DFT results

At the HISS level, interstitial H in amorphous In-Ga-Zn oxide (In:Ga:Zn = 4:1:1) (remark: a learned potential made the glass; leaves out levels buried in the valence band) shows a scatter (standard deviation) over sites of the occupied Kohn-Sham level of H, q = -1 of 0.12 eV.

According to HISS, interstitial H in amorphous In-Ga-Zn oxide (In:Ga:Zn = 3:1:2) (remark: a learned potential made the glass; leaves out levels buried in the valence band) has a scatter (standard deviation) over sites of the occupied Kohn-Sham level of H, q = -1 of 0.21 eV.

At the HISS level, H at an interstitial site in amorphous In-Ga-Zn oxide (In:Ga:Zn = 2:1:2 at. ratio) (remark: a learned potential made the glass; leaves out levels buried in the valence band) shows a scatter (standard deviation) over sites of the occupied Kohn-Sham level of H, q = -1 of 0.25 eV.

At the HSE06 level, interstitial H in amorphous In2O3 (remark: a learned potential made the glass; probably too shallow; leaves out levels buried in the valence band) shows a scatter (standard deviation) over sites of the occupied Kohn-Sham level of H, q = -1 of 0.15 eV.

At the DD-PBE0 level, interstitial H in a-InGaZnO₄ cooled at a rate of 270 K ps⁻¹ (remark: a learned potential made the glass; leaves out levels buried in the valence band) shows a scatter (standard deviation) over sites of the occupied Kohn-Sham level of H, q = -1 of 0.22 eV.

At the DD-PBE0 level, interstitial hydrogen in amorphous indium gallium oxide (In:Ga = 2:1) (remark: a learned potential made the glass; leaves out levels buried in the valence band) shows a scatter (standard deviation) over sites of the occupied Kohn-Sham level of H, q = -1 of 0.17 eV.

According to HISS, interstitial H in amorphous In-Ga-Zn oxide (In:Ga:Zn = 10:1:1) (remark: a learned potential made the glass; leaves out levels buried in the valence band) has a scatter (standard deviation) over sites of the occupied Kohn-Sham level of H, q = -1 of 0.20 eV.

According to HISS, interstitial hydrogen in amorphous indium zinc oxide (In:Zn = 5:1) (remark: a learned potential made the glass; leaves out levels buried in the valence band) has a scatter (standard deviation) over sites of the occupied Kohn-Sham level of H, q = -1 of 0.18 eV.